DFT results

In5I5Br in C2/m by r²SCAN+rVV10 -> plasma frequency 2.15 eV, rms Fermi velocity 5.21 ×10⁵ m/s, resistivity times mean free path 56.7 ×10⁻¹⁶ Ω m², lowest plasma frequency 1.07 eV, highest plasma frequency 3.21 eV, resistivity times mean free path along best axis 26.0 ×10⁻¹⁶ Ω m²
Sc₄Au₃Ga in R3̄m by r2SCAN -> plasma frequency 4.38 eV, rms Fermi velocity 4.87 ×10⁵ m/s, resistivity times mean free path 13.1 ×10⁻¹⁶ Ω m², lowest plasma frequency 3.81 eV, highest plasma frequency 4.64 eV, resistivity times mean free path along best axis 11.8 ×10⁻¹⁶ Ω m²
Y₂AgGe in P2₁/m by r2SCAN -> plasma frequency 2.34 eV, rms Fermi velocity 2.97 ×10⁵ m/s, resistivity times mean free path 29.6 ×10⁻¹⁶ Ω m², lowest plasma frequency 2.03 eV, highest plasma frequency 2.52 eV, resistivity times mean free path along best axis 24.2 ×10⁻¹⁶ Ω m²
CaLa₂Cu in P4/mmm by r2SCAN -> plasma frequency 3.10 eV, rms Fermi velocity 3.64 ×10⁵ m/s, resistivity times mean free path 20.5 ×10⁻¹⁶ Ω m², lowest plasma frequency 2.56 eV, highest plasma frequency 3.33 eV, resistivity times mean free path along best axis 18.4 ×10⁻¹⁶ Ω m²
Rh₂CrSn in P4/mmm by r2SCAN -> plasma frequency 3.68 eV, rms Fermi velocity 3.75 ×10⁵ m/s, resistivity times mean free path 14.5 ×10⁻¹⁶ Ω m², lowest plasma frequency 3.68 eV, highest plasma frequency 3.70 eV, resistivity times mean free path along best axis 13.7 ×10⁻¹⁶ Ω m²
YMg₃Cu in I4mm by r2SCAN -> plasma frequency 5.35 eV, rms Fermi velocity 6.28 ×10⁵ m/s, resistivity times mean free path 11.4 ×10⁻¹⁶ Ω m², lowest plasma frequency 4.10 eV, highest plasma frequency 5.88 eV, resistivity times mean free path along best axis 9.99 ×10⁻¹⁶ Ω m²
Sc₃NiSi₂ in Pnma by r2SCAN -> plasma frequency 1.77 eV, rms Fermi velocity 2.11 ×10⁵ m/s, resistivity times mean free path 35.7 ×10⁻¹⁶ Ω m², lowest plasma frequency 1.41 eV, highest plasma frequency 2.33 eV, resistivity times mean free path along best axis 20.4 ×10⁻¹⁶ Ω m²
Mg3Pd in Cmcm by r2SCAN -> plasma frequency 6.76 eV, rms Fermi velocity 9.96 ×10⁵ m/s, resistivity times mean free path 11.2 ×10⁻¹⁶ Ω m², lowest plasma frequency 5.83 eV, highest plasma frequency 7.78 eV, resistivity times mean free path along best axis 8.82 ×10⁻¹⁶ Ω m²
Ba₃Sr₇Ca₂ in P2/m by r2SCAN -> plasma frequency 1.07 eV, rms Fermi velocity 1.75 ×10⁵ m/s, resistivity times mean free path 83.8 ×10⁻¹⁶ Ω m², lowest plasma frequency 0.90 eV, highest plasma frequency 1.17 eV, resistivity times mean free path along best axis 74.1 ×10⁻¹⁶ Ω m²
Na₂AgCuCl₅ in Cmc2₁ by r²SCAN+U -> plasma frequency 0.78 eV, rms Fermi velocity 1.13 ×10⁵ m/s, resistivity times mean free path 104 ×10⁻¹⁶ Ω m², lowest plasma frequency 0.35 eV, highest plasma frequency 1.09 eV, resistivity times mean free path along best axis 65.2 ×10⁻¹⁶ Ω m²
ScHfPd₃ in C2/m by r2SCAN -> plasma frequency 3.52 eV, rms Fermi velocity 4.25 ×10⁵ m/s, resistivity times mean free path 18.6 ×10⁻¹⁶ Ω m², lowest plasma frequency 3.09 eV, highest plasma frequency 4.08 eV, resistivity times mean free path along best axis 14.9 ×10⁻¹⁶ Ω m²
monoclinic PdBi₂ by r2SCAN -> plasma frequency 4.69 eV, rms Fermi velocity 7.69 ×10⁵ m/s, resistivity times mean free path 18.0 ×10⁻¹⁶ Ω m², lowest plasma frequency 4.05 eV, highest plasma frequency 5.04 eV, resistivity times mean free path along best axis 15.7 ×10⁻¹⁶ Ω m²
Ca₂LaYS₄ in P2/m by r2SCAN -> plasma frequency 4.08 eV, rms Fermi velocity 6.31 ×10⁵ m/s, resistivity times mean free path 19.7 ×10⁻¹⁶ Ω m², lowest plasma frequency 3.41 eV, highest plasma frequency 4.47 eV, resistivity times mean free path along best axis 16.9 ×10⁻¹⁶ Ω m²
Zr3Mn in P4/mmm by r2SCAN -> plasma frequency 3.61 eV, rms Fermi velocity 3.26 ×10⁵ m/s, resistivity times mean free path 13.3 ×10⁻¹⁶ Ω m², lowest plasma frequency 2.58 eV, highest plasma frequency 4.03 eV, resistivity times mean free path along best axis 10.7 ×10⁻¹⁶ Ω m²
SnIrS₃ in P2₁/m by r²SCAN+rVV10 -> plasma frequency 1.56 eV, rms Fermi velocity 2.52 ×10⁵ m/s, resistivity times mean free path 54.4 ×10⁻¹⁶ Ω m², lowest plasma frequency 1.19 eV, highest plasma frequency 1.93 eV, resistivity times mean free path along best axis 36.0 ×10⁻¹⁶ Ω m²
Sr₂AgAu₂ in Immm by r2SCAN -> plasma frequency 4.49 eV, rms Fermi velocity 6.86 ×10⁵ m/s, resistivity times mean free path 18.1 ×10⁻¹⁶ Ω m², lowest plasma frequency 3.58 eV, highest plasma frequency 5.44 eV, resistivity times mean free path along best axis 12.5 ×10⁻¹⁶ Ω m²
LaMgAg₂ in Fm3̄m by r2SCAN -> plasma frequency 4.98 eV, rms Fermi velocity 4.29 ×10⁵ m/s, resistivity times mean free path 10.0 ×10⁻¹⁶ Ω m²
UHTeI in R3m by r²SCAN+rVV10 -> plasma frequency 0.29 eV, rms Fermi velocity 1.15 ×10⁵ m/s, resistivity times mean free path 770 ×10⁻¹⁶ Ω m², lowest plasma frequency 0.01 eV, highest plasma frequency 0.35 eV, resistivity times mean free path along best axis 514 ×10⁻¹⁶ Ω m²
Zr₂Fe₃Rh in P6₃/mmc by r2SCAN -> plasma frequency 2.60 eV, rms Fermi velocity 2.38 ×10⁵ m/s, resistivity times mean free path 18.6 ×10⁻¹⁶ Ω m², lowest plasma frequency 2.56 eV, highest plasma frequency 2.62 eV, resistivity times mean free path along best axis 18.1 ×10⁻¹⁶ Ω m²
ScPdAl₄ in Cmcm by r2SCAN -> plasma frequency 4.03 eV, rms Fermi velocity 6.01 ×10⁵ m/s, resistivity times mean free path 19.5 ×10⁻¹⁶ Ω m², lowest plasma frequency 2.58 eV, highest plasma frequency 5.09 eV, resistivity times mean free path along best axis 12.5 ×10⁻¹⁶ Ω m²
Bi₂Cr₃O₈ in P6₃mc by r²SCAN+U -> plasma frequency 0.47 eV, rms Fermi velocity 0.90 ×10⁵ m/s, resistivity times mean free path 217 ×10⁻¹⁶ Ω m², lowest plasma frequency 0.24 eV, highest plasma frequency 0.55 eV, resistivity times mean free path along best axis 162 ×10⁻¹⁶ Ω m²
Y₂Ni₉Al in Cmmm by r2SCAN -> plasma frequency 3.33 eV, rms Fermi velocity 2.87 ×10⁵ m/s, resistivity times mean free path 14.3 ×10⁻¹⁶ Ω m², lowest plasma frequency 3.03 eV, highest plasma frequency 3.54 eV, resistivity times mean free path along best axis 13.4 ×10⁻¹⁶ Ω m²
Rb4TlBr6 in P4/mnc by r²SCAN+rVV10 -> plasma frequency 1.90 eV, rms Fermi velocity 6.01 ×10⁵ m/s, resistivity times mean free path 81.4 ×10⁻¹⁶ Ω m², lowest plasma frequency 0.19 eV, highest plasma frequency 3.29 eV, resistivity times mean free path along best axis 27.3 ×10⁻¹⁶ Ω m²
HfTi₂Co₄As₄ in Pm by r2SCAN -> plasma frequency 1.08 eV, rms Fermi velocity 1.29 ×10⁵ m/s, resistivity times mean free path 59.2 ×10⁻¹⁶ Ω m², lowest plasma frequency 0.80 eV, highest plasma frequency 1.28 eV, resistivity times mean free path along best axis 46.0 ×10⁻¹⁶ Ω m²
CrB-type YGe in Cmcm by r2SCAN -> plasma frequency 3.90 eV, rms Fermi velocity 5.50 ×10⁵ m/s, resistivity times mean free path 18.4 ×10⁻¹⁶ Ω m², lowest plasma frequency 2.02 eV, highest plasma frequency 5.71 eV, resistivity times mean free path along best axis 8.33 ×10⁻¹⁶ Ω m²
BaSr₂Au₆ in P6/mmm by r2SCAN -> plasma frequency 4.71 eV, rms Fermi velocity 8.80 ×10⁵ m/s, resistivity times mean free path 20.3 ×10⁻¹⁶ Ω m², lowest plasma frequency 3.41 eV, highest plasma frequency 5.24 eV, resistivity times mean free path along best axis 17.0 ×10⁻¹⁶ Ω m²
MgFe₃Rh₄ in Pmmm by r2SCAN -> plasma frequency 4.46 eV, rms Fermi velocity 5.98 ×10⁵ m/s, resistivity times mean free path 19.9 ×10⁻¹⁶ Ω m², lowest plasma frequency 4.23 eV, highest plasma frequency 4.85 eV, resistivity times mean free path along best axis 15.0 ×10⁻¹⁶ Ω m²
Ba₃Ni₂Sn₇ in Cmmm by r2SCAN -> plasma frequency 3.69 eV, rms Fermi velocity 4.88 ×10⁵ m/s, resistivity times mean free path 18.7 ×10⁻¹⁶ Ω m², lowest plasma frequency 2.37 eV, highest plasma frequency 4.21 eV, resistivity times mean free path along best axis 14.5 ×10⁻¹⁶ Ω m²
Mg₃Ag₄ in I4/mmm by r2SCAN -> plasma frequency 7.84 eV, rms Fermi velocity 12.5 ×10⁵ m/s, resistivity times mean free path 10.3 ×10⁻¹⁶ Ω m², lowest plasma frequency 7.78 eV, highest plasma frequency 7.96 eV, resistivity times mean free path along best axis 10.0 ×10⁻¹⁶ Ω m²
TiIr₂Pt in P4/mmm by r2SCAN -> plasma frequency 5.41 eV, rms Fermi velocity 6.80 ×10⁵ m/s, resistivity times mean free path 11.9 ×10⁻¹⁶ Ω m², lowest plasma frequency 4.97 eV, highest plasma frequency 5.62 eV, resistivity times mean free path along best axis 11.0 ×10⁻¹⁶ Ω m²
Ag₂AuAl in P4/nmm by r2SCAN -> plasma frequency 7.29 eV, rms Fermi velocity 11.5 ×10⁵ m/s, resistivity times mean free path 11.1 ×10⁻¹⁶ Ω m², lowest plasma frequency 6.80 eV, highest plasma frequency 7.52 eV, resistivity times mean free path along best axis 10.4 ×10⁻¹⁶ Ω m²
SrIrAl2 in R-3m by r2SCAN -> plasma frequency 4.63 eV, rms Fermi velocity 7.65 ×10⁵ m/s, resistivity times mean free path 19.5 ×10⁻¹⁶ Ω m², lowest plasma frequency 1.06 eV, highest plasma frequency 5.63 eV, resistivity times mean free path along best axis 13.5 ×10⁻¹⁶ Ω m²